Calculations on kotoite (Mg3(BO3)2) (carriers: electrons) with PBEsol, with HSE06's band energies yield an electron mobility from full matrix elements, along the best axis of 150 cm²/(V s), a weighted electron mobility, the mobility times the density-of-states mass to the power 3/2 of 38 cm²/(V s), a momentum relaxation time of electrons of 32 fs, a size of the Seebeck coefficient with 10¹⁸ electrons per cm³, by that model of 340 μV/K, an acoustic phonons' share of the electrons' resistance, to the nearest 5% of 5 % and an electrons' density-of-states mass on HSE06's bands of 0.45 mₑ.

Calculations on B2 TlBr (carriers: electrons) with PBEsol, with HSE06's band energies yield an electron mobility from full matrix elements, along the best axis of 51 cm²/(V s), a weighted electron mobility, the mobility times the density-of-states mass to the power 3/2 of 8 cm²/(V s), a momentum relaxation time of electrons of 9 fs, a size of the Seebeck coefficient with 10¹⁸ electrons per cm³, by that model of 340 μV/K, an acoustic phonons' share of the electrons' resistance of 0.0 % and an electrons' density-of-states mass on HSE06's bands of 0.29 mₑ.

Calculations on K3Au3Sb2 (R-3m, No. 166) (carriers: electrons) with PBEsol, with HSE06's band energies yield an electron mobility from full matrix elements, along the best axis of 320 cm²/(V s), an electron mobility in the basal plane, where the crystal is tetragonal, trigonal or hexagonal of 320 cm²/(V s), an electron mobility along c, where the crystal is tetragonal, trigonal or hexagonal of 22 cm²/(V s), a weighted electron mobility, the mobility times the density-of-states mass to the power 3/2 of 69 cm²/(V s), a momentum relaxation time of electrons of 28 fs and a size of the Seebeck coefficient with 10¹⁸ electrons per cm³, by that model of 370 μV/K.

Calculations on Pb3TeI3Cl (P-3m1, No. 164) (carriers: electrons) with PBEsol, with HSE06's band energies yield an electron mobility from full matrix elements, along the best axis of 150 cm²/(V s), an electron mobility in the basal plane of 150 cm²/(V s), an electron mobility along c, where the crystal is tetragonal, trigonal or hexagonal of 0 cm²/(V s), a weighted electron mobility, the mobility times the density-of-states mass to the power 3/2 of 15 cm²/(V s), a momentum relaxation time of electrons of 11 fs and a size of the Seebeck coefficient with 10¹⁸ electrons per cm³, by that model of 310 μV/K.

With PBEsol, with HSE06's band energies, we obtain for CsYO2 (R-3m) (carriers: electrons) an electron mobility from full matrix elements, along the best axis of 79 cm²/(V s), an electron mobility in the basal plane, where the crystal is tetragonal, trigonal or hexagonal of 79 cm²/(V s), an electron mobility along c, where the crystal is tetragonal, trigonal or hexagonal of 39 cm²/(V s), a weighted electron mobility, the mobility times the density-of-states mass to the power 3/2 of 84 cm²/(V s), a momentum relaxation time of electrons of 19 fs and a size of the Seebeck coefficient with 10¹⁸ electrons per cm³, by that model of 490 μV/K.

Calculations on CuAu-ordered CuGaS2 (carriers: electrons) with PBEsol, with HSE06's band energies yield an electron mobility from full matrix elements, along the best axis of 910 cm²/(V s), an electron mobility in the basal plane, where the crystal is tetragonal, trigonal or hexagonal of 860 cm²/(V s), an electron mobility along c of 910 cm²/(V s), a weighted electron mobility, the mobility times the density-of-states mass to the power 3/2 of 79 cm²/(V s), a momentum relaxation time of electrons of 110 fs and a size of the Seebeck coefficient with 10¹⁸ electrons per cm³, by that model of 250 μV/K.

Calculations on GaSe (P-6m2) (carriers: electrons) with PBEsol, with HSE06's band energies yield an electron mobility from full matrix elements, along the best axis of 520 cm²/(V s), an electron mobility in the basal plane of 470 cm²/(V s), an electron mobility along c, where the crystal is tetragonal, trigonal or hexagonal of 520 cm²/(V s), a weighted electron mobility, the mobility times the density-of-states mass to the power 3/2 of 53 cm²/(V s), a momentum relaxation time of electrons of 65 fs and a size of the Seebeck coefficient with 10¹⁸ electrons per cm³, by that model of 270 μV/K.

With PBEsol, with HSE06's band energies, we obtain for stibnite Sb2S3 (Pnma, No. 62) (carriers: electrons) an electron mobility from full matrix elements, along the best axis of 74 cm²/(V s), a weighted electron mobility, the mobility times the density-of-states mass to the power 3/2 of 45 cm²/(V s), a momentum relaxation time of electrons of 9 fs, a size of the Seebeck coefficient with 10¹⁸ electrons per cm³, by that model of 490 μV/K, an acoustic phonons' share of the electrons' resistance, to the nearest 5% of 5 % and an electrons' density-of-states mass on HSE06's bands of 1.26 mₑ.

With PBEsol, with HSE06's band energies, we obtain for KNbTe2 (P63/mmc, No. 194) (carriers: electrons) an electron mobility from full matrix elements, along the best axis of 110 cm²/(V s), an electron mobility in the basal plane, where the crystal is tetragonal, trigonal or hexagonal of 66 cm²/(V s), an electron mobility along c, where the crystal is tetragonal, trigonal or hexagonal of 110 cm²/(V s), a weighted electron mobility, the mobility times the density-of-states mass to the power 3/2 of 370 cm²/(V s), a momentum relaxation time of electrons of 32 fs and a size of the Seebeck coefficient with 10¹⁸ electrons per cm³, by that model of 570 μV/K.

Calculations on Na2O (Fm-3m, No. 225) (carriers: electrons) with PBEsol, with HSE06's band energies yield an electron mobility from full matrix elements, along the best axis of 100 cm²/(V s), a weighted electron mobility, the mobility times the density-of-states mass to the power 3/2 of 23 cm²/(V s), a momentum relaxation time of electrons of 22 fs, an acoustic phonons' share of the electrons' resistance, to the nearest 5% of 0.0 % and an electrons' density-of-states mass on HSE06's bands of 0.38 mₑ.

Calculations on TlLaCd2Se4 (P-3m1, No. 164) (carriers: electrons) with PBEsol, with HSE06's band energies yield an electron mobility from full matrix elements, along the best axis of 280 cm²/(V s), an electron mobility in the basal plane, where the crystal is tetragonal, trigonal or hexagonal of 280 cm²/(V s), an electron mobility along c, where the crystal is tetragonal, trigonal or hexagonal of 180 cm²/(V s), a weighted electron mobility, the mobility times the density-of-states mass to the power 3/2 of 19 cm²/(V s), a momentum relaxation time of electrons of 25 fs and a size of the Seebeck coefficient with 10¹⁸ electrons per cm³, by that model of 270 μV/K.

Calculations on hexagonal La2O3 (P-3m1, No. 164) (carriers: both) with PBEsol, with HSE06's band energies yield an electron mobility from full matrix elements, along the best axis of 15 cm²/(V s), an electron mobility in the basal plane, where the crystal is tetragonal, trigonal or hexagonal of 13 cm²/(V s), an electron mobility along c, where the crystal is tetragonal, trigonal or hexagonal of 15 cm²/(V s), a weighted electron mobility, the mobility times the density-of-states mass to the power 3/2 of 37 cm²/(V s), a momentum relaxation time of electrons of 10 fs and a size of the Seebeck coefficient with 10¹⁸ electrons per cm³, by that model of 530 μV/K.

With PBEsol, with HSE06's band energies, we obtain for Pb2TeI2 (P-3m1, No. 164) (carriers: electrons) an electron mobility from full matrix elements, along the best axis of 330 cm²/(V s), an electron mobility in the basal plane of 330 cm²/(V s), an electron mobility along c, where the crystal is tetragonal, trigonal or hexagonal of 2 cm²/(V s), a weighted electron mobility, the mobility times the density-of-states mass to the power 3/2 of 36 cm²/(V s), a momentum relaxation time of electrons of 18 fs and a size of the Seebeck coefficient with 10¹⁸ electrons per cm³, by that model of 320 μV/K.

Calculations on RbInO2 (R-3m, No. 166) (carriers: electrons) with PBEsol, with HSE06's band energies yield an electron mobility from full matrix elements, along the best axis of 190 cm²/(V s), an electron mobility in the basal plane, where the crystal is tetragonal, trigonal or hexagonal of 190 cm²/(V s), an electron mobility along c of 130 cm²/(V s), a weighted electron mobility, the mobility times the density-of-states mass to the power 3/2 of 28 cm²/(V s), a momentum relaxation time of electrons of 30 fs and a size of the Seebeck coefficient with 10¹⁸ electrons per cm³, by that model of 290 μV/K.